Simulation summary

1. 4H-silicon carbide (space group P6₃mc), Si-site Mo, 4H polytype, charge -1, spin 3/2, on the quasi-cubic site of Si, about Cs symmetry, nucleus: Si with 4 C at 1.85 to 1.91 Å, 3.16 Å from the atom with the most spin, mean of 2 alike: hybrid DFT (HSE06) spin density integrated over the atom's Voronoi cell 0.033 electrons, l = 0 projected spin population in the atom's PAW sphere 0.005 electrons, N_p↑ − N_p↓ in the atom's PAW sphere 0.009 electrons, d-projected spin magnetization within the atom's PAW sphere 0.004 electrons
2. shorted capacitor of monoclinic (P21/c) Hf₀.₅Zr₀.₅O₂ (001) between Ta-ended TaN(111) electrodes, 8 cation planes thick, ordered alloy, clamped to the polar phase's lattice, twofold axis a along the polar phase's long axis, rock-salt TaN strained to fit the film, abrupt single-domain model: RPBE on r2SCAN+rVV10 geometries (remark: not checked against measurements) out-of-plane E-field magnitude inside the film 0.0 MV/cm
3. reaction Si2H6* → 2 SiH3* on Si-terminated CoSi2(111) precovered with 0.7 iPr-dad per nm², 1.49 nm² cell, iPr-dad: 1,4-diisopropyl-1,4-diazabutadiene: rev-vdW-DF2 Si–Si distance at the transition state (breaking bond) 2.59 angstrom, abs(ν_imag) at the TS, rigid slab 170 cm^-1, net Bader charge of the adsorbate at the transition state -0.05 e, ZPE correction to the forward barrier -0.03 eV
4. F on O's site in amorphous InGaZnO4 of low density (4.75 g/cm³), at an O site originally bonded to Ga at 1.82 Å, In at 2.07 Å, In at 2.17 Å: hybrid DFT (HSE06) (remark: a learned potential made the glass; not checked against measurements; one site in one model) Fermi level, counted upwards from the conduction band minimum, at which the ion takes two electrons and parts into a neutral O vacancy and a distant ion (charge +1) 0.18 eV
5. RhCl(CO)₂ adsorbed on Si-terminated MnP-structured RhSi(011) (b < a < c) precovered with 12.6 Si nm⁻², supercell area of 1.58 nm²: rev-vdW-DF2 (remark: the surface itself rearranges; an adsorbed state may be short-lived; it may split as it lands; the search may have missed a lower arrangement of the layer) q_ads (Bader) -1.04 e, adsorption-induced work function change 0.06 eV, highest-frequency harmonic mode of the adsorbate 2012 cm^-1
6. gallium(III) phosphide, As at an interstitial site, lowest-energy structure on the migration pathway: hybrid DFT (HSE06) (remark: a rival form or path lies close; not checked against measurements) lowest diagonal component of the elastic dipole tensor in its principal axes, for charge state +1 and a Fermi level at the valence band edge (positive if it swells the crystal) 9.1 eV, intermediate principal value of the force dipole tensor (elastic dipole, positive for dilation of the crystal) in the +1 charge state, E_F at the valence band top 12.6 eV, largest elastic dipole eigenvalue at charge +1, Fermi energy at the valence-band maximum (positive if the lattice expands) 23.8 eV
7. clean Cu₂O(111), surface O atom (bonded to 2 Cu, and to C of the adsorbate; 0.1 Å above the adsorbate-free surface's top heavy atom) beside intact adsorbed Mo(CO)6, at a coverage of 0.81/nm²: HSE06 ΔSCF on r2SCAN+rVV10 geometries (remark: its lab check passed, but had no case like this; another termination may be more stable; the surface is metastable, as it has a lower form; partly dissociated, with a bond stretched by over 18%; includes a rearrangement of the slab; a bond of the surface opens; less sure, as electrons probably drifted into a level that the hole pulls down) O 1s core-level binding energy (CLBE, from the surface's pre-adsorption vacuum level, aligned to one measured peak) 537.01 eV, O 1s relative binding energy (substrate line set to zero) 1.34 eV
8. gallium(III) nitride, Ru at an interstitial site, charge 0, atom: N with 1 Ru at 1.82 Å and 2 Ga at 1.85 to 1.92 Å, 1.8 Å from the defect: DFT (r2SCAN) (remark: the ground state's spin is unsure) net Bader charge on N in the ground state -1.29 e, change in N Bader charge relative to the perfect crystal 0.32 e
9. ordered Hf₀.₅Zr₀.₅O₂ (space group Pc), Zr-site Y adjacent to O-site F, polar orthorhombic phase, Hf and Zr in alternate (001) planes, charge -1, spin 1/2, on the O site with 1 Hf and 2 Zr at a mean 2.11 Å, about C1 symmetry, nucleus: Zr with 7 O at 2.07 to 2.22 Å, 3.33 Å from the atom with the most spin: hybrid DFT (HSE06) (remark: hardly checked against measurements for such a metal; this charge is never the stable one; much of the isotropic part may be the PAW potential's error; the isotropic part is numerically unsure by about 3 MHz; the orbital term is left out, and may be large; the isotropic part lacks core polarization) ⁹¹Zr hyperfine interaction tensor eigenvalue closest to zero 12.6 MHz, A(⁹¹Zr) principal value (middle in magnitude) 19.6 MHz, largest-magnitude principal value of the ⁹¹Zr hyperfine tensor 23.4 MHz
10. O at the grain boundary of a Σ3 (112)[1-10] symmetric tilt bicrystal of fcc Ir, interstitial segregant, 2.76 atoms/nm² of boundary: PBEsol + Landauer transport (remark: the same calculation in r2SCAN missed its lab check on pure metals' clean boundaries; may not be converged) ΔRA relative to the clean boundary -0.019 fΩ m², area-normalized resistance 0.544 fΩ m², average electron reflection coefficient 52.2 %, ballistic Landauer conductance per unit area 0.9594 ×10¹⁵ S/m²
11. a free-standing (001) film of 6 cation layers cut from monoclinic (P21/c) ZrO2, 2×1 cell, bare, doped with 1 Mg for Zr and 1 O vacancy per 54 Å² cell, dopants in the outermost cation layer: r2SCAN on r2SCAN+rVV10 geometries (remark: not checked against measurements) Mg dopant solution energy vs. rock-salt MgO taken in and monoclinic ZrO₂ expelled 0.093 eV per Mg, change in vacuum-level offset upon doping (face nearer the dopants minus far face) -0.57 eV
12. trigonal ditantalum nitride (space group P-3m1), suspended (01-11)-oriented film, 0.7 nm in thickness,, 9-atomic-layer slab, both surfaces Ta-terminated, unrelaxed spacing of 0.18 Å to the subsurface N layer, T = 300 K, transport along [11-2-3]: PBEsol on rescaled r2SCAN geometries (remark: not checked against measurements) G_ball/W (ΔE_F = -0.2 eV) 4.90 G₀/nm, G_ball/W (ΔE_F = -0.1 eV) 4.33 G₀/nm, G_ball/W (ΔE_F = +0.1 eV) 4.41 G₀/nm, G_ball/W (ΔE_F = +0.2 eV) 4.86 G₀/nm
13. p(2×2) asymmetric-dimer reconstruction of clean Ge(100), Zr atom (in C6H18N3Zr; bonded to 3 N, and to 2 Ge of the surface) of the adsorbed product of the step Zr(NMe2)4 → Zr(NMe2)3* + NMe2*, at a coverage of 0.78/nm²: r2SCAN ΔSCF on r2SCAN+rVV10 geometries (remark: not checked against measurements; the product may have lower forms; less sure, as electrons probably drifted into a level that the hole pulls down; less sure for a transition metal in a compound) Zr 3d5/2 binding energy shift referenced to Zr bonded to 4 N in gas-phase tetrakis(dimethylamido)zirconium 0.18 eV, final-state (screening) part of the Zr 3d5/2 shift (relative to Zr bonded to 4 N in gaseous Zr(NMe2)4) -2.05 eV
14. adsorbate-free W(110), W atom (in F4W; bonded to 4 F, and to W of the surface) of the adsorbed product of the step WF5* → WF4* + F* (earlier: WF6 dissociates at its bond to F), at a coverage of 0.88/nm²: RPBE ΔSCF on r2SCAN+rVV10 geometries (remark: not checked against measurements; the product may have lower forms; less sure for a transition metal in a compound) E_B(W 4f7/2) + Φ(adsorbate-free surface) − E_B(W 4f7/2 of W bonded to 6 F in gas-phase WF₆) -7.68 eV
15. beta-gallia (space group C2/m), O vacancy adjacent to Ga-site Ca, charge 0, spin 1/2, on the O site with 3 Ga at a mean 1.91 Å and the Ga site with 6 O at a mean 2.00 Å, about C1 symmetry, nucleus: Ca with 5 O at 2.14 to 2.31 Å, part of the defect, 3.21 Å from the atom with the most spin: r2SCAN on HSE06 geometries (remark: this charge is never the stable one) ⁴³Ca quadrupolar coupling constant C_Q -7.06 MHz, spin density integrated over the atom's Voronoi cell 0.087 electrons
16. gallium zinc oxide (amorphous, 5 Ga per 1 Zn), O atom (neighbours Ga at 1.87 Å (which has 4 O), Ga at 1.88 Å (4 O), Zn at 1.93 Å (4 O); 2.53 Å from the defect) at an O vacancy (charge 0; the missing O was bonded to 2 Ga and 1 Zn; nearest metals Ga at 1.6 Å, Ga at 1.6 Å, Zn at 2.3 Å, Ga at 2.9 Å and Ga at 3.2 Å): HSE06 on r2SCAN geometries (remark: such values missed their lab check; a learned potential made the glass) ¹⁷O C_Q 5.82 MHz, asymmetry parameter η of the electric field gradient tensor 0.38
17. indium gallium oxide (amorphous, 1 In per 5 Ga), O atom (of a hydroxyl; neighbours Ga at 1.95 Å (which has 4 O), Ga at 2.24 Å (5 O), In at 2.24 Å (6 O); H at 0.995 Å; 0.99 Å from the defect) at interstitial H (charge +1; as a hydroxyl; nearest metals Ga at 2.4 Å, Ga at 2.5 Å, Ga at 2.6 Å, In at 2.8 Å and Ga at 2.8 Å): HSE06 on r2SCAN geometries (remark: such values missed their lab check; a learned potential made the glass) ¹⁷O C_Q -4.06 MHz, asymmetry parameter η of the electric field gradient tensor 0.54
18. the aqueous cleavage of the W-O bond of WO2(OH)-OWO2OH (a cluster model of WO3) by H3PO4, 4 further explicit waters, etchant at 1 mol/L, a path on which the metal first binds the new group: B3LYP-D4/C-PCM (remark: this method missed its lab check; B3LYP-D4 and ωB97M-V disagree, so the saddle may be misplaced; the metal has fewer neighbors than in many solids, so may react far more easily than its film; the metal may hold too few waters; ωB97M-V's barriers on metals are below measured ones; forms with a further bridge, which can be much lower, were left out) free energy difference at 25 °C between the two points that fix the ωB97M-V barrier (upper minus lower) 16.6 kJ/mol
19. TeO₂ glass, reaction Te-O + NH3 → Te-NH2 + H-O of one molecule with one Te-O bond, for one representative 1.99 Å Te–O bond, attacked Te coordinated by 4 O, leaving O by 2 Te, Te–O–Te angle 126°: rev-vdW-DF2 on r2SCAN+rVV10 geometries (remark: barely checked against measurements; a learned potential made the glass; probably about 0.2 eV too low, to judge by coupled cluster on molecules; a higher saddle may lie on the way) E_TS (vs. free gas + empty glass) 1.17 eV, activation energy E_a from the lowest-energy pre-reaction state at the bond 1.44 eV
20. the reaction CH3N* → CH3* + N* on Al/Cu-terminated θ-CuAl2(101): harmonic transition-state theory on RPBE//rev-vdW-DF2 decadic logarithm of the forward rate coefficient in s⁻¹ at 200 °C -9.0, decadic logarithm of the forward rate coefficient in s⁻¹ at 300 °C -5.1, decadic logarithm of the forward rate coefficient in s⁻¹ at 400 °C -2.3
21. hydroxylated hexagonal-phase La₂O₃ (0001) (OH coverage = 10.0 nm⁻²), reaction OH* + H2O2 → OOH* + H2O (surface group's replacement), 1.20 nm² supercell: HSE06-D3(BJ)//r2SCAN+rVV10 (remark: not checked against measurements; the product isn't quite the equation's) ΔE_rxn from the separated reactants to the separated products -0.34 eV, energy of the adsorbed products relative to the separated reactants, before desorption -0.75 eV, desorption energy E_des (gaseous product) 0.41 eV
22. rutile stannic oxide, O vacancy adjacent to Sn-site Zn, Q = +1, S = 1/2, point group ~Cs: hybrid DFT (HSE06) spin population summed over all O atoms 1.02 electrons, spin population summed over all Sn atoms -0.01 electrons, spin population summed over all Zn atoms 0.00 electrons
23. amorphous In-Ga-Zn-O (In:Ga:Zn = 5:1:6), O atom (of those within 4 Å) whose 1s level changes most at interstitial H (charge -1): HSE06 on r2SCAN geometries (remark: such values missed their lab check; a learned potential made the glass; some sites include a lasting rearrangement of the glass; most sites probably have a lower form) absolute value of C_Q(¹⁷O), averaged over 28 sites 3.34 MHz, min abs(C_Q) of ¹⁷O over 28 sites 1.14 MHz, largest absolute ¹⁷O quadrupole coupling constant C_Q among 28 sites 5.81 MHz, 1σ variation over 28 sites in the unsigned ¹⁷O NMR quadrupolar coupling C_Q 1.22 MHz, average absolute ¹⁷O quadrupole coupling constant C_Q for the 5 sites where O is bonded to 1 In and 3 Zn 2.75 MHz
24. IrO2 (space group P42/mnm), Be on O's site, rich limits set by the pure elements or spontaneous vacancies, ignoring other compounds: DFT (r2SCAN) (remark: not checked against measurements) heat of solution of bulk beryllium at the Ir-rich limit 0.38 eV, heat of solution of bulk beryllium at the O-rich limit 1.81 eV